First-principles data

4H-SiC (P63mc), vanadium (V, which isn't a vacancy) on Si's site next to interstitial H, 4H polytype, charge -1, spin 1/2, on the hexagonal site of Si, about Cs symmetry, nucleus: Si with 4 C at 1.84 to 1.89 Å, 3.13 Å from the atom with the most spin, mean of 2 alike / r2SCAN on HSE06 geometries / net spin on the atom (in its Voronoi cell) 0.008 electrons
HfZrO4 (Pc), F on O's site next to Y on Zr's site, polar orthorhombic phase, Hf and Zr in alternate (001) planes, charge +1, spin 1/2, on the O site with 1 Hf and 2 Zr at a mean 2.11 Å, about C1 symmetry, nucleus: F with 1 Hf at 2.17 Å, 1 Y at 2.20 Å, 1 Zr at 2.27 Å and 1 O at 2.41 Å, part of the defect, 3.18 Å from the atom with the most spin / hybrid DFT (HSE06) (remark: a lower, rearranged state exists) / net spin on the atom (in its Voronoi cell) -0.001 electrons
HfO2 (Pca21), Si–Y complex (Si_Hf–Y_Hf), charge 0, spin 1/2, about C1 symmetry, nucleus: Hf with 7 O at 1.99 to 2.24 Å, 1.99 Å from the atom with the most spin / r2SCAN on HSE06 geometries (remark: a lower, rearranged state exists; the electron may be partly the host's own) / net spin on the atom (in its Voronoi cell) -0.013 electrons
baddeleyite (ZrO2), Zr-site Mo (Mo_Zr), charge +1, spin 1/2, about C1 symmetry, nucleus: Mo with 7 O at 1.88 to 2.31 Å, part of the defect and with the most spin / PBEsol on HSE06 geometries / net spin on the atom (in its Voronoi cell) 0.750 electrons
low quartz (SiO2), S–vacancy complex (S_O–Va_Si), charge -1, spin 1/2, about C1 symmetry, nucleus: Si with 4 O at 1.58 to 1.65 Å, 3.23 Å from the atom with the most spin / PBEsol on HSE06 geometries (remark: this charge is never the stable one) / net spin on the atom (in its Voronoi cell) 0.014 electrons